According to DFT-r2SCAN, a RuAl/BAs(110) Schottky contact has an interfacial energy of 1.42 J/m^2.
At the DFT-HSE06 level, As in place of Si at the interface of HfSi2(010) on Si(001) (1.69×10¹⁴ per cm²) (remark: the contact is strongly strained; an idealized interface; the same calculation in r2SCAN failed its lab check) shows an E(impurity at interface) − E(impurity in bulk Si) of -0.80 eV, an interfacial segregation energy relative to bulk HfSi$_2$ of 0.00 eV and an energy to move the dopant from the silicon interior to the HfSi$_2$ interior of -0.81 eV.
According to r2SCAN+rVV10, the Nb$_4$AlC$_3$(0001) [P6$_3$/mmc]/RbDyO$_2$(0001) [R$\bar{3}$m] interface (remark: this method failed a lab check: work of separation) has a work of separation W$_{sep}$ of 0.42 J/m^2.
According to r2SCAN+rVV10, the LuNbO$_4$(110) [C2/c]/Na$_3$P(10$\bar{1}$1) [P6$_3$/mmc] interface has a work of separation W$_{sep}$ of 1.28 J/m^2, a d$_{min}$ (film–substrate) of 2.17 angstrom and an interface dipole of 0.38 eV.
At the r2SCAN+rVV10 with HSE06 band edges level, a LaCu$_2$(0001) [P6/mmm] contact to V$_2$O$_5$(001) [P2$_1$/m] (remark: this method failed a lab check: a barrier's change between two metals on one substrate) shows a Schottky barrier height for electrons of 0.25 eV and a Schottky barrier height for holes of 2.58 eV.
According to r2SCAN+rVV10, the HfO$_2$(110) [Fm$\bar{3}$m]/InGaSb$_2$(112) [P$\bar{4}$m2] [zincblende (110)] interface has a work of separation W$_{sep}$ of 0.99 J/m^2, a d$_{min}$ (film–substrate) of 1.82 angstrom and an interface dipole of -1.21 eV.
According to r2SCAN with HSE06's opening, the amorphous SiO$_2$/largely crystalline HfO$_2$ stack with an Tl–Sc oxide layer, 75% Tl and 25% Sc (remark: a learned potential made the glass) has a calculated slab bandgap of 3.817 eV.
At the r2SCAN+rVV10 level, I-4 Ni3P(110) on I-42d AgAlSe2(101) shows a d$_{min}$ (film–substrate) of 2.35 angstrom and an interface dipole of -0.19 eV.
At the r2SCAN+rVV10 with HSE06 band edges level, In(101) on an YAlO$_3$(100) substrate shows a Schottky barrier height for electrons of 2.82 eV.
According to DFT-HSE06, H interstitial at the Au(001)/InP(001) interface (1.43×10¹⁴ atoms/cm²) (remark: an idealized interface; the same calculation in r2SCAN failed its lab check on Si and Ge) has an interfacial segregation energy relative to bulk InP of -1.51 eV, an E(impurity at interface) − E(impurity in bulk Au) of -0.65 eV and a dopant energy in bulk Au relative to bulk InP of -0.87 eV.
At the DFT-r2SCAN level, a LaGa$_2$/β-Ga$_2$O$_3$(100) Schottky contact shows an interfacial energy of -0.49 J/m^2.
According to DFT-r2SCAN, V in W at 850 K has a ΔG$_{seg}$ at grain boundaries of -0.044 eV, a strongest segregation energy of -0.051 eV and a volume misfit of the solute atom of -2.606 Å^3.
According to r2SCAN+rVV10, V(110) on an Al-terminated V$_2$AlC(0001) substrate has a work of separation W$_{sep}$ of 4.50 J/m^2, a work of adhesion W$_{ad}$ (at most 2γ_metal) of 4.50 J/m^2, a contact angle of 57 degrees and an interfacial separation of 2.23 angstrom.
At the HSE06 + spin-orbit coupling level, In0.75Ga0.25Sb/InSb on InP0.125Sb0.875(001) (remark: a layer has next to no gap) shows a conduction band offset (second layer relative to the first layer) of 0.089 eV, a valence band offset (first layer relative to the second layer) of -0.027 eV, a calculated E$_g$(first layer) of 0.038 eV and a calculated E$_g$(second layer) of 0.100 eV.
At the DFT-HSE06 level, O substituting for N at the Pd(001)/GaN(0001) interface (1.42×10¹⁴ atoms/cm²) (remark: the cell has a built-in field; a lone dopant may differ; an idealized interface; the same calculation in r2SCAN failed its lab check on Si and Ge) shows an electron Schottky barrier height of 1.65 eV and a p-type Schottky barrier height of 1.54 eV.
According to r2SCAN+rVV10, ML SnS$_2$/Ru(0001) (remark: the sheet didn't stay whole) has a rigid work of separation of 6.152 J/m^2, an interfacial spacing of 1.789 angstrom, a contact work function of 5.140 eV and a vacuum level with the sheet relative to that without it of 0.745 eV.
According to r2SCAN+rVV10 with HSE06 band edges, the Si(110) [Fd$\bar{3}$m]/Ag$_2$GeO$_3$(001) [P2$_1$2$_1$2$_1$] interface has a valence band offset (film relative to the substrate) of 0.88 eV and a conduction band offset (film relative to the substrate) of 0.75 eV.
At the a dielectric-dependent hybrid + spin-orbit coupling level, the LaScO$_3$/PbZr$_{0.5}$Ti$_{0.5}$O$_3$ heterojunction, pseudomorphic on PbZr$_{0.5}$Ti$_{0.5}$O$_3$(001) shows a valence band offset (first layer relative to the second layer) of -0.988 eV, a calculated E$_g$(first layer) of 6.184 eV and a calculated E$_g$(second layer) of 3.160 eV.
According to r2SCAN+rVV10, Os(0001) on a NbB(010) substrate has a work of separation W$_{sep}$ of 5.39 J/m^2, a work of adhesion W$_{ad}$ (at most 2γ_metal) of 5.39 J/m^2, a contact angle of 61 degrees and an interfacial separation of 2.27 angstrom.
According to r2SCAN+rVV10, the Si$_2$CN$_4$(100) [Aea2]/HfO$_2$(110) [Fm$\bar{3}$m] interface has a work of separation W$_{sep}$ of 1.97 J/m^2, a d$_{min}$ (film–substrate) of 1.63 angstrom and an interface dipole of 2.00 eV.
At the r2SCAN+rVV10 level, RuAl(110) on a Sr-terminated SrHfO$_3$(010) substrate shows an interfacial separation of 2.43 angstrom.
At the dielectric-dependent PBE0 level, amorphous Y0.7P0.3O1.8 on GaN (remark: a learned potential made the glass) shows a calculated E$_g$ of the dielectric of 7.059 eV.
At the r2SCAN+rVV10 level, the GaSb(110) [F$\bar{4}$3m]/CdSe(110) [F$\bar{4}$3m] interface, coincidence cell 2 shows an ideal work of separation of 0.52 J/m^2, a closest approach of atoms across the junction of 2.51 angstrom and an interface dipole of -0.13 eV.
At the r2SCAN+rVV10 level, the In(101) [I4/mmm]/SnF$_4$(001) [I4/mmm] interface (remark: this method failed a lab check: work of separation) shows a work of separation W$_{sep}$ of 0.51 J/m^2.